Simulation summary

When Cu3Ni in Pmmm, #47 (biaxially strained by -1.2% in the (001) plane) is calculated with GGA-PBE, the longest Cu bond length in the first coordination shell is 2.629 Å and the perpendicular strain ε⊥ along the (001) normal is 1.199 %.

When AgCuNiSn in Pmm2 (-1.5% uniaxial strain along [001]) is calculated with GGA-PBE, the longest Cu bond length in the first coordination shell is 2.990 Å and the mean transverse strain ε_trans is 0.528 %.

We ran LDA on CuNi3Co4 in Pmmm, #47 (under an applied pressure of 4 GPa) and found that its longest Cu bond length in the first coordination shell is 2.443 Å and its volume strain εV is -1.548 %.

When Al6Cu6Lu in Immm, #71 (biaxially strained by -0.8% in the (001) plane) is calculated with GGA-PBE, the longest Cu bond length in the first coordination shell is 2.704 Å and the perpendicular strain ε⊥ along the (001) normal is 0.472 %.